Calculated properties

## PtAgCu$_6$ (P4/mmm), neutral Pt antisite on the Ag site, 32-atom cell, chemical potentials of the pure elements
MS0 results
remark: doubtful: it includes the strain energy of another functional's geometry
E$_{form}$: -0.9 eV

## TlInF$_3$ (C2/m), (110)-oriented surface, film 8.4 angstroms in thickness
DFT-LDA results
ionization energy: 6.3 eV

## K$_2$NaRhH$_6$ (P$\bar{3}$m1), neutral vacant K site, 30-atom cell, chemical potentials of the pure elements
DFT (PBEsol) results
E$_{form}$: 3.3 eV

## YIrGa (Pnma), Sc substitutional on Y, 1/8 substitution
DFT (PBEsol) results
DOS near E$_F$ (about ±0.4 eV): 0.571 states/eV per atom